## unsupported (111) nanosheet comprising 3 cationic layers of orthorhombic Pca21-Hf0.5Zr0.5O2, polarization along the c axis, alternating Hf/Zr layers, bare surfaces
r²SCAN+rVV10 results
remark: not checked against measurements
average Bader charge per cation in cation layer 1 from the P+ surface: 2.64 e
average Bader charge per cation in cation layer 2 from the P+ surface: 2.68 e
average Bader charge per cation in cation layer 3 from the P+ surface: 2.64 e

## unsupported (001) nanosheet comprising 4 cationic layers of orthorhombic Pca21-ZrO2, P ∥ c, OH⁻(ads) on the P+ face and H⁺(ads) on the P− face, 1 of each per 27 Å² cell
r²SCAN+rVV10 results
remark: not checked against measurements
average Bader charge per cation in cation layer 1 from the P+ surface: 2.64 e
average Bader charge per cation in cation layer 2 from the P+ surface: 2.68 e
average Bader charge per cation in cation layer 3 from the P+ surface: 2.68 e
average Bader charge per cation in cation layer 4 from the P+ surface: 2.63 e

## t-HfO2 (112) slab in vacuum (P42/nmc, 8 cation layers), indices referred to a 3.6 × 3.6 × 5.2 Å cell, 1 × (2 N substituting for 3 O) per 36 Å² surface cell on each side
r²SCAN+rVV10 results
remark: not checked against measurements; the film left that phase as it relaxed, and what it became depends on the search
⟨q_Bader⟩ of cations in cation layer 1 (numbered from the higher-E_vac side): 2.46 e
⟨q_Bader⟩ of cations in cation layer 2 (numbered from the higher-E_vac side): 2.57 e
⟨q_Bader⟩ of cations in cation layer 3 (numbered from the higher-E_vac side): 2.64 e
⟨q_Bader⟩ of cations in cation layer 4 (numbered from the higher-E_vac side): 2.67 e
⟨q_Bader⟩ of cations in cation layer 5 (numbered from the higher-E_vac side): 2.66 e
⟨q_Bader⟩ of cations in cation layer 6 (numbered from the higher-E_vac side): 2.64 e